Simulation summary

At the PBEsol ΔSCF on r²SCAN+rVV10 geometries level, a surface O atom (bonded to O and 3 La; 1.4 Å below the adsorbate-free surface's top heavy atom) beside reacted F2 (split into 2 × F (on La)) on unfunctionalized (0001) face of hexagonal La₂O₃ (coverage 0.83 × 10¹⁴ cm⁻²) (remark: its lab check passed, but had no case like this; the substrate's O line converged slowly; other products may be lower; a little less sure, as it converged slowly) shows a binding energy offset of the oxygen 1s photoemission peak from the substrate's own peak of 2.97 eV.